Simulation summary

According to r²SCAN+rVV10, HfMo2O8 (space group P213, #198) has a magnetization M of 0.0 Bohr magnetons per atom.